With ωB97M(2)//PBE0-D3(BJ), we obtain for the gas-phase reaction BMe2(OiPr) → BMe(OiPr) + Me (remark: not checked against measurements) a DH_298 (bond dissociation enthalpy) of 431.3 kJ mol⁻¹.
Calculations on the gas-phase reaction VCl3Br → VCl3 + Br with ωB97M(2)//PBE0-D3(BJ) yield a DH_298 (bond dissociation enthalpy) of 259.1 kJ mol⁻¹.